the strontium zirconium aluminum oxide Sr₂ZrAlO₆ [Fm3̄m] was studied in DFT-PBEsol, where its formation energy equals -3.02 eV/atom.

the yttrium lutetium mercury oxide YLuHgO₂ [I4mm] was studied in optPBE-vdW, where its formation energy equals -2.66 eV/atom.

Within DFT-r2SCAN, ScPdCu₄ intermetallic [F4̄3m] is found to have a formation energy of -0.36 eV/atom.

Within BLYP, Mg₄PtCu intermetallic [I422] is found to have a formation energy of -0.53 eV/atom.

Within DFT-r2SCAN, Ti₂TaMo₃ intermetallic [Cmmm] is found to have a formation energy of -0.07 eV/atom.

ScSbO₃ [C2/m] was studied in DFT-HSE06, where its formation energy equals -2.40 eV/atom.

Within DFT (LDA), BeCd₂SSe₂ [P3m1] is found to have a formation energy of -0.41 eV/atom.

the nickel aluminum silicide Ni₅Al₄Si [P4/mmm] was studied in vdW-DF-cx (remark: doubtful: it includes the strain energy of another functional's geometry), where its formation energy equals -0.62 eV/atom.

Within DFT-PBEsol, TiZrSSe₃ [P3m1] (remark: doubtful: it includes the strain energy of another functional's geometry) is found to have a formation energy of -1.13 eV/atom.

Within RPA@r²SCAN, the lanthanum rhodium hydride LaRhH₆ [R3̄m] (remark: doubtful: it includes the strain energy of another functional's geometry) is found to have a formation energy of -0.42 eV/atom.

Within DFT (LDA), the chromium selenide CrSe₂ [Pa3̄] (remark: doubtful: it includes the strain energy of another functional's geometry) is found to have a formation energy of -0.28 eV/atom.

Ca₂LaSc intermetallic [P4mm] was studied in WC, where its formation energy equals 0.08 eV/atom.

Within AM05, KICl [Cm] (remark: doubtful: it includes the strain energy of another functional's geometry) is found to have a formation energy of -1.21 eV/atom.

YAgS2 [P3m1] was studied in PET-MAD-S 1.6+D3(BJ) (machine-learned potential), where its formation energy equals -1.64 eV/atom.

the cadmium mercury sulfide Cd₂HgS₃ [P6₃mc] was studied in vdW-DF-cx (remark: doubtful: it includes the strain energy of another functional's geometry), where its formation energy equals -0.60 eV/atom.

Within vdW-DF2, Sc₂AgAl intermetallic [P4/mmm] is found to have a formation energy of -0.37 eV/atom.

the niobium molybdenum germanide NbMoGe₄ [C2/m] was studied in DFT-HSE06, where its formation energy equals -0.25 eV/atom.

Pb₅Sb₂OTe [P4/mmm] was studied in r²SCAN+rVV10, where its formation energy equals -0.30 eV/atom.

W₂CoCu intermetallic [Pmm2] was studied in r²SCAN+rVV10, where its formation energy equals 0.30 eV/atom.

Within AM05, HgMg₃STe₃ [Amm2] (remark: doubtful: it includes the strain energy of another functional's geometry) is found to have a formation energy of -0.68 eV/atom.

Mg₃Y₄Al intermetallic [P4/mmm] was studied in optB86b-vdW, where its formation energy equals -0.20 eV/atom.

Within PET-OMat-S (machine-learned potential), the rubidium sodium scandium selenide RbNa₂Sc₃Se₆ [Cm] is found to have a formation energy of -1.54 eV/atom.

Within DFT (LDA), the zirconium molybdenum titanium telluride ZrMoTiTe₆ [R3] (remark: doubtful) is found to have a formation energy of -0.55 eV/atom.

MgPdZn₂ intermetallic [P4/mmm] was studied in DFT-HSE06, where its formation energy equals -0.46 eV/atom.